Calculated properties

Q: What does HSE06 give for an O vacancy with added H near the interface of orthorhombic Hf0.5Zr0.5O2(100) on amorphous Al2O3 (0.7 Å into the amorphous Al2O3 from interface 1) (remark: one site in one model; a lower structure may be missing; the passivant doesn't stay bonded at the defect; its depth differs with its charge; not checked against measurements)?
A: The binding energy (positive if bound) relative to interstitial H 5.4 Å into the amorphous Al2O3 (Fermi level at the VBM of orthorhombic Hf0.5Zr0.5O2) is -0.55 eV and the binding energy (positive if bound) relative to interstitial H 5.4 Å into the amorphous Al2O3 (Fermi level at mid-gap of orthorhombic Hf0.5Zr0.5O2) is -0.55 eV.

Q: What does r2SCAN on HSE06 geometries give for Zr on Al's site next to a vacancy of Al in wurtzite AlN (P63mc) (charge 0, spin 1, about Cs symmetry, nucleus: Zr with 5 N at 1.95 to 2.57 Å, part of the defect, 4.27 Å from the atom with the most spin) (remark: the isotropic part lacks core polarization; in a test radical the isotropic part was over 25% off the all-electron value)?
A: The b(⁹¹Zr) (axial hf coupling, A∥ = a + 2b) is -0.37 MHz.

Q: What does rev-vdW-DF2 give for Ni(EtCp)2 adsorbed on Ni/Si-terminated NiSi(111) precovered with 2.6 N(CH3)2 per nm² (1.54 nm² cell)?
A: The net Bader charge of the adsorbate is -1.04 e, the change in work function due to adsorption is 0.01 eV and the wavenumber of the stiffest harmonic adsorbate mode is 3143 1/cm.

Task: estimate the HSE06 on r2SCAN+rVV10 geometries result for a free-standing (100) film of 8 cation layers cut from tetragonal (P42/nmc) Hf0.5Zr0.5O2 (indexed on a 3.6 × 3.6 × 5.2 Å cell, Hf and Zr in alternate planes, with 1 × (3 O replaced by 2 N) on each face per 37 Å² cell) (remark: not checked against measurements; it may have no barrier to the lower form; only metastable).
Answer: surface energy σ (mean of both faces, relative to the crystal and free NH3 and H2O at 0 K) 3.23 J/m2, E − E_ref (ref.: bulk monoclinic P21/c with isolated NH₃ and H₂O at 0 K) 1059.5 meV per cation and absolute electrostatic potential energy difference between the vacuum regions on either side of the slab 0.24 eV

Task: estimate the CCSD(T)//ωB97X-D3(BJ) result for the gas-phase dissociative electron attachment e⁻ + La(SiMe3)Cl2 → La(SiMe3)Cl + Cl⁻ (remark: not checked against measurements).
Answer: thermochemical onset at 0 K 1.96 eV

Task: estimate the r2SCAN on HSE06 geometries result for Ti on Hf's site next to a vacancy of O in HfO2 (Pca21) (charge -1, spin 1/2, on the O site with 4 Hf at a mean 2.18 Å, about C1 symmetry, nucleus: O with 1 Ti at 1.99 Å and 2 Hf at 2.06 to 2.10 Å, 1.99 Å from the atom with the most spin) (remark: the electron may be partly the host's own; in a test radical the isotropic part was over 25% off the all-electron value).
Answer: ¹⁷O isotropic hyperfine coupling constant 4.86 MHz and uniaxial hyperfine constant b of the oxygen-17 nucleus (A∥ = a + 2b) -1.24 MHz

Task: estimate the PW6B95-D3(BJ)//ωB97X-D3(BJ) result for the gas-phase ligand exchange Ru(MeCp)2 + Al(CH3)3 → Ru(MeCp)(CH3) + Al(MeCp)(CH3)2 (remark: not checked against measurements; one step's saddle wasn't found in DFT).
Answer: 298 K enthalpy of the transition structure for elementary step 1 of 2 on the singlet PES relative to infinitely separated reactants 127.0 kJ mol⁻¹

Task: estimate the r2SCAN result for ZrO₂ (polar orthorhombic Pca2₁) doped with Sc on 12.5% of the cation sublattice and charge-balanced by vacancies on 3.12% of O sites ((001) film with εxx = εyy = 0% in the film plane, one quasirandom Zr₂₈Sc₄O₆₂ supercell, monodomain, index 1 for the long axis, index 3 for the polarization direction relative to fluorite) (remark: not checked against measurements; functionals disagree widely).
Answer: stress-form piezoelectric constant (e33) -0.55 C/m²